Pt6Ni5P (Immm), (001) surface, 17.2 Å film / r2SCAN / γ_surf: 2.0 J/m²